Compound	Symmetry	Case	Functional	Remark	Result
wurtzite gallium mononitride	P6_3mc, hexagonal	O at an interstitial site, uncharged	HSE06	-	on-site spring constant k_min of oxygen in the most compliant direction 2.3 eV/Å²; middle eigenvalue of the on-site force-constant matrix of O 18.2 eV/Å²; largest eigenvalue of the on-site force-constant matrix of O 44.4 eV/Å²
zincblende indium monophosphide	F-43m, cubic	O substituting for P, q = +1	r²SCAN	-	diagonal element of the isotropic on-site force-constant matrix of O 5.2 eV/Å²
beta-trisilicon tetranitride	-	O substituting for N, site: N, Wyckoff 2c (3-fold axis), charge state: -1	HSE06	its small supercell probably lowers the symmetry	on-site spring constant k_min of oxygen in the most compliant direction 7.4 eV/Å²; middle eigenvalue of the on-site force-constant matrix of O 16.4 eV/Å²; largest eigenvalue of the on-site force-constant matrix of O 49.0 eV/Å²
cubic BAs	F-43m	O on As's site, charge +1, O relaxed off the site	r²SCAN	-	on-site spring constant k_min of oxygen in the most compliant direction 5.8 eV/Å²; middle eigenvalue of the on-site force-constant matrix of O 10.5 eV/Å²; largest eigenvalue of the on-site force-constant matrix of O 27.5 eV/Å²
germanium-I	-	substitutional O dopant, charge q = 0, with off-site relaxation of O	r²SCAN	rough, as an atom is too loosely held to be harmonic; sensitive to a small gap between the defect's levels	on-site spring constant k_min of oxygen in the most compliant direction 0.8 eV/Å²; middle eigenvalue of the on-site force-constant matrix of O 3.6 eV/Å²; largest eigenvalue of the on-site force-constant matrix of O 23.0 eV/Å²
wurtzite AlN	P63mc	interstitial O, charge +1, 1 unpaired electron	HSE06	-	on-site spring constant k_min of oxygen in the most compliant direction 3.7 eV/Å²; middle eigenvalue of the on-site force-constant matrix of O 20.2 eV/Å²; largest eigenvalue of the on-site force-constant matrix of O 46.1 eV/Å²
beta-carborundum	-	O at an interstitial site, uncharged	r²SCAN	rough, as an atom is too loosely held to be harmonic	on-site spring constant k_min of oxygen in the most compliant direction 1.6 eV/Å²; middle eigenvalue of the on-site force-constant matrix of O 9.4 eV/Å²; largest eigenvalue of the on-site force-constant matrix of O 69.3 eV/Å²